{"formula": "reaction Ti(CH3NCH2)(N(CH3)2)* → Ti(N(CH3)2)* + CH3NCH2* on Si-terminated C49-TiSi2(021) (axes a < c < b)", "xc": "harmonic transition-state theory on rev-vdW-DF2", "remark": "this method missed its lab check on barriers", "log10 of the forward rate constant in s⁻¹ (200 °C)": 4.0, "log10 of the forward rate constant in s⁻¹ (300 °C)": 5.7, "log10 of the forward rate constant in s⁻¹ (400 °C)": 6.9, "log10 of the backward rate constant in s⁻¹ (300 °C, per site at unit coverages)": 5.5}
{"formula": "free-standing α-Al₂O₃(011̄2) slab (corundum, R3̄c) with 8 cation layers", "case": "indexed on a 4.8 × 4.8 × 13.0 Å cell, with 2 HF taken up on each face per 24 Å² cell", "xc": "one-shot HSE06 on r²SCAN+rVV10 orbitals and geometries", "remark": "not checked against measurements; sensitive to the arrangement of H; the k-mesh can miss a band edge", "electron affinity (from the bulk band edge, mean of both faces) [eV]": 2.52}
{"formula": "zinc-blende SiGe", "sg": "F-43m", "case": "Nb on Si's site, an ordered alloy, net spin 0 μB at charge +1 and 1 μB at charge 0", "xc": "r²SCAN", "remark": "one charge would lose its carrier to a band", "mass-weighted displacement ΔQ between the charge states (+1/0) [amu^½ Å]": 10.91, "largest displacement of an atom between the charge states (+1/0) [Å]": 0.88}
{"formula": "B-doped Σ13 (431)[1̄11] symmetric tilt grain boundary of bcc Mo", "case": "interstitial, 3.95 solute atoms per nm²", "xc": "r²SCAN + Landauer transport", "remark": "this method missed its lab check on pure metals' clean boundaries; the solute changed the boundary's structure; may not be converged", "specific resistance added to the clean boundary's [fΩ m²]": -0.033, "specific resistance [fΩ m²]": 0.777, "mean electron reflection probability [%]": 47.9, "Landauer conductance per area [×10¹⁵ S/m²]": 0.6162}
{"formula": "additional H atom in a-Ti₄₂Si₈N₅₀", "case": "mean over cells, at the highest saddle of the easiest endless path", "xc": "r²SCAN", "remark": "a learned potential made the glass", "distance from H to the nearest host atom [Å]": 1.53, "coordination number of H": 3}
{"formula": "gaseous Sn(NEtMe)4", "xc": "PBE0-D3(BJ)", "dipole moment [D]": 0.57, "HOMO energy [eV]": -5.69, "calculated HOMO-LUMO gap [eV]": 5.45, "zero-point energy [kJ/mol]": 1156.3, "standard entropy at 298 K [J/(mol K)]": 709, "harmonic wavenumber of the strongest infrared band [cm-1]": 2947}
{"formula": "amorphous InGaZnO4", "case": "Ga atom (neighbours O at 1.83, 1.84 and 1.86 Å; H at 1.60 Å; nearest metal Zn at 2.87 Å; 1.6 Å from the defect) at an O vacancy holding one H (charge +1; as H on metal; the missing O was bonded to 1 In, 1 Ga and 1 Zn; nearest metals Ga at 1.7 Å, Zn at 2.1 Å, In at 2.3 Å, Zn at 2.8 Å and Zn at 3.0 Å)", "xc": "HSE06 ΔSCF on r²SCAN geometries", "remark": "not checked against measurements; a learned potential made the glass; without the cell's charged background, about 0.2 eV higher per unit of positive charge", "core-level Ga 2p binding-energy shift (relative to its element's mean in the defect-free film) [eV]": 0.06}
{"formula": "dissociation of adsorbed SiCH₃ into adsorbed CH₃ and an adsorbed Si atom on Si-terminated NiSi₂(111)", "xc": "harmonic transition-state theory on RPBE//rev-vdW-DF2", "log10 of the forward rate constant in s⁻¹ (200 °C)": 1.3, "log10 of the forward rate constant in s⁻¹ (300 °C)": 3.3, "log10 of the forward rate constant in s⁻¹ (400 °C)": 4.7, "log10 of the backward rate constant in s⁻¹ (300 °C, per site at unit coverages)": 0.2}
{"formula": "Ga₂S₃ monolayer in the α-In₂Se₃ structural family", "case": "relaxed from a polar start, fourfold metal below and sixfold above", "xc": "PBEsol", "remark": "not checked against measurements", "valence band maximum relative to the vacuum above [eV]": -6.783, "conduction band minimum relative to the vacuum above [eV]": -5.033}
{"formula": "scission of surface-bound CH₃CH into surface-bound CH₃ and CH on Ir(111)", "xc": "r²SCAN+rVV10//rev-vdW-DF2", "remark": "the same calculation in rev-vdW-DF2 missed its lab check", "activation barrier from the adsorbed reactant [eV]": 0.87}
{"formula": "isolated neutral S–Au diatomic system", "case": "lowest electronic state found, the interaction energy over the bare nuclei's repulsion", "xc": "scalar-relativistic r²SCAN", "remark": "not checked against measurements", "screening function (0.3 Å apart)": 0.122, "screening function (0.35 Å apart)": 0.0959, "screening function (0.4 Å apart)": 0.0761, "screening function (0.45 Å apart)": 0.0607, "screening function (0.5 Å apart)": 0.0488, "screening function (0.6 Å apart)": 0.0327}
{"formula": "polar orthorhombic (Pca21) Hf₀.₅Zr₀.₅O₂ with Sn on 6.25% of the cation sites", "case": "(111) film at 0% biaxial strain, one quasi-random Hf15Zr15Sn2O64 cell, single domain, axis 1 the long one and 3 along the polarization as counted from fluorite", "xc": "LDA", "remark": "not checked against measurements", "piezoelectric constant e33 [C/m²]": -1.79, "piezoelectric constant e31 [C/m²]": -1.57, "piezoelectric constant e32 [C/m²]": -1.61, "piezoelectric constant e15 [C/m²]": -0.23, "piezoelectric constant e24 [C/m²]": 0.66}
{"formula": "β-Si3N4(0001) with 6.0 NH2 and 6.0 NH per nm²", "case": "band of the symmetric N-H stretch of NH2 bonded to Hf and Si (one mode per cell) at the reacting site after the step N-H* + Hf(NEtMe)4 → N-Hf(NEtMe)3* + HNEtMe, 1.5 nm² cell", "xc": "r²SCAN+rVV10", "remark": "the product may have lower forms", "mean length of the stretching bonds [Å]": 1.017, "Cartesian force constant between the bond's two atoms (along the bond) [eV/Å²]": 39.8}
{"formula": "amorphous In-Ga-Zn oxide (In:Ga:Zn = 4:1:1)", "case": "In atom (neighbours O at 2.09, 2.09, 2.11, 2.24, 2.30 and 2.51 Å; nearest metal Zn at 3.23 Å; 2.45 Å from the defect) at interstitial H (charge 0; as H on metal; nearest metals Zn at 1.7 Å, In at 2.5 Å, In at 2.7 Å, Zn at 2.9 Å and In at 3.1 Å)", "xc": "r²SCAN", "remark": "a learned potential made the glass; the structure isn't a minimum in HSE06; this method's Ga and In couplings were 30 to 70% too small in two measured radicals; the isotropic part lacks core polarization; this form is never the stable one in HSE06", "isotropic ¹¹⁵In hyperfine coupling [MHz]": -100, "principal ¹¹⁵In hyperfine value (smallest in size) [MHz]": -97.0, "principal ¹¹⁵In hyperfine value (middle in size) [MHz]": -100, "principal ¹¹⁵In hyperfine value (largest in size) [MHz]": -103}
{"formula": "gas-phase reaction As(NCO)3 → As(NCO)2 + NCO", "xc": "a collision-limit estimate on ωB97M(2)//PBE0-D3(BJ)", "remark": "not checked against measurements", "log10 of an upper bound on the high-pressure rate constant in s⁻¹ (200 °C)": -17.3, "log10 of an upper bound on the high-pressure rate constant in s⁻¹ (300 °C)": -11.0, "log10 of an upper bound on the high-pressure rate constant in s⁻¹ (400 °C)": -6.6}
{"formula": "amorphous SiO₂ with 4.1 Si-CH₃ groups/nm²", "case": "(cyclopentadienyl)tris(dimethylamido)hafnium adsorbed, 1.45 nm² cell", "xc": "ωB97M-V//r²SCAN+rVV10", "remark": "not checked against measurements; one patch of a glass that a learned potential made; the slab may have a lower form", "molecular adsorption energy (negative if bound) [eV]": -0.85}